Simulation summary

- WC-type tantalum carbide, +3.38% [112̄0]/[11̄00] shear strain: r²SCAN density of states within about 0.2 eV of the Fermi energy 0.792 states/eV per atom, average electron speed at the Fermi level 3.792 10⁵ m/s, energy difference ΔE with respect to the unstrained lattice 7.585 meV atom⁻¹, stress in shear 6.182 GPa
- nickel gallium sulfide (NiGa₂S₄) (space group C2/m): optB88-vdW+U net magnetic moment μ 0.00 μB per atom
- WCo₂Ni (space group I4/mmm): r²SCAN average volume per atom 11.4 Å^3/atom
- TaNb₅C₆ (space group P6̄): rSCAN (remark: doubtful: it includes the strain energy of another functional's geometry) formation energy -0.23 eV per atom
- W₂Ta₂Si₇Ge (space group I4mm): optB88-vdW formation energy -0.15 eV per atom
- TaW4Ti (space group Cmm2): PBEsol (remark: without LO-TO splitting) highest Γ-point phonon frequency 226 cm-1
- Sc₄Si₃GeO₁₄ (space group Pm): PBEsol (remark: without LO-TO splitting) highest Γ-point phonon frequency 1016 cm-1
- Pb₂AlTaO₆ (space group Fm3̄m): GAM formation energy -1.81 eV per atom
- ScRh₂PtB (space group P4/mmm): LDA density of states within about 0.2 eV of the Fermi energy 0.054 states/eV per atom
- K₂CrO₂ (space group P3̄m1): HSE06 frequency of the lowest Γ-point optical mode (negative values denote imaginary frequencies) -91.85 cm-1
- Co₅Pt (space group Cmmm): PBEsol calculated energy gap 0.00 eV
- Cs₃RbCu₂P₂ (space group Pm), -2.4% biaxial strain parallel to (100): PBEsol (remark: doubtful) static relative permittivity 13.5
- L12 TaCo3 (space group Pm-3m), +1.5% biaxial strain in the (001) plane: HSE06 calculated energy gap 0.00 eV
- GeSi₈C (space group R3m), +1.5% equibiaxial strain in (101̄0), other strain components zero: PET-OMat-S (machine-learned potential) frequency of the lowest Γ-point optical mode (negative values denote imaginary frequencies) 70.74 cm-1
- 15R-silicon carbide, ε_[112̄0] = -0.8%, uniaxial: HSE06 a-axis lattice constant 3.071 Å, lattice constant c 37.73 Å, crystal density 3.257 g cm⁻³, ⟨dNN⟩ 1.875 Å, distance from carbon to the closest atom in its first coordination shell 1.874 Å, d_max from C to its first coordination shell 1.890 Å [measured: unstrained SiC (15R, R3m): a = 3.07 Å (298 K), density 3.21 g/cm³]
- La₃YO (space group Pm3̄m), at 2 GPa: MACE-MPA-0 (machine-learned potential) frequency of the lowest Γ-point optical mode (negative values denote imaginary frequencies) 58.95 cm-1
- Co7Cu (space group Fm-3m): PBEsol net magnetic moment μ 1.38 μB per atom
- MgZnHg₄Se₄Te₂ (space group Cm), at 2 GPa: PET-MAD-S 1.6 (machine-learned potential) average volume per atom 28.6 Å^3/atom
- Pb₃ZnSe₄ (space group I4̄2m), in the Hg₃ZnSe₄ lattice: HISS calculated energy gap 0.27 eV
- Ti₄GaC₂Se (space group P6̄m2): r²SCAN formation energy -1.05 eV per atom
- LuPd₂Ag (space group P4/mmm): PET-OMat-S (machine-learned potential) C44 60.66 GPa, Voigt-Reuss-Hill Poisson ratio ν_VRH 0.318, longitudinal sound velocity vl (polycrystalline) 3.939 km s⁻¹, transverse sound velocity vt of the polycrystalline aggregate 2.034 km s⁻¹, Debye temperature ΘD from the average sound velocity 260.8 K
- V6ZnAu (space group Pm-3): LDA (remark: doubtful) average volume per atom 13.2 Å^3/atom
- InGa₂Se₂ (space group R3m): PET-OMat-S (machine-learned potential) formation energy -0.34 eV per atom
- K₄IBrCl₂F₄ (space group Amm2), -3% biaxial strain parallel to (001): r²SCAN frequency of the lowest Γ-point optical mode (negative values denote imaginary frequencies) 47.45 cm-1, mean high-frequency relative permittivity 2.512, directionally averaged long-wavelength refractive index 1.585